Calculated properties

Within r2SCAN, SrBO₂(OH) in P2₁/c is found to have an electron mass (at 3° from [10−1]) of 0.45 m_e, an electron mass (at 24° from the normal to the bc plane) of 0.55 m_e and an electron mass (along b) of 0.56 m_e.

BiMoO₄Br in C2/m was studied in r2SCAN, where its electron mass (at 7° from c) equals 1.1 m_e, its electron mass (along b) equals 1.3 m_e and its electron mass (at 7° from the normal to the bc plane) equals 5.4 m_e.

Within r2SCAN, BaPm₂PdO₅ in P4/mbm is found to have an electron mass (in the ab plane) of 3.6 m_e and an electron mass (along c) of 3.0 m_e.

Within r2SCAN+rVV10, C13H16O3 in P21 is found to have an electron mass (along a) of 5.3 m_e.

Within r2SCAN, Sr2AmO4 in Pbam is found to have an electron mass (along c) of 1.9 m_e, an electron mass (along a) of 6.0 m_e and an electron mass (along b) of 36 m_e.

Within r2SCAN, Pb₄CdF₁₀ in R3̄m is found to have an electron mass (in the ab plane) of 0.89 m_e.

Within r2SCAN+rVV10, K2InBiO in P21/m is found to have an electron mass (along b) of 0.084 m_e, an electron mass (at 10° from a) of 0.24 m_e and an electron mass (at 10° from the normal to the ab plane) of 0.80 m_e.

C₈H₇BrN₄ in Pca2₁ was studied in r2SCAN+rVV10, where its electron mass (along b) equals 3.6 m_e, its electron mass (along a) equals 7.0 m_e and its electron mass (along c) equals 16 m_e.

Sr2CaMoO6 in Pmmn was studied in r2SCAN, where its electron mass (along b) equals 0.98 m_e, its electron mass (along a) equals 1.4 m_e and its electron mass (along c) equals 2.0 m_e.

Within r2SCAN+rVV10, Na2CaCeSe4 in P2/m is found to have an electron mass (along b) of 12 m_e.

Ni₂O(SO₄) in I4₁/amd was studied in r2SCAN+U, where its electron mass (in the ab plane) equals 4.1 m_e.

Ba2Zn2Sb2O in P63/mmc was studied in r2SCAN+rVV10, where its electron mass (in the ab plane) equals 0.22 m_e and its electron mass (along c) equals 0.75 m_e.

Within r2SCAN+rVV10, Lu₂S₂BrCl in Pmm2 is found to have an electron mass (along a) of 0.41 m_e, an electron mass (along c) of 0.88 m_e and an electron mass (along b) of 1.4 m_e.

Within r2SCAN+rVV10, TlAgPb₂Cl₆ in R3 is found to have an electron mass (in the ab plane) of 1.4 m_e and an electron mass (along c) of 1.5 m_e.

TlUSeS₂ in Pmmn was studied in r2SCAN+rVV10, where its electron mass (along a) equals 0.71 m_e, its electron mass (along c) equals 1.6 m_e and its electron mass (along b) equals 4.3 m_e.

Within r2SCAN+rVV10, BaAs₂Te₄ in Fdd2 is found to have an electron mass (along a) of 0.31 m_e, an electron mass (along c) of 0.42 m_e and an electron mass (along b) of 1.1 m_e.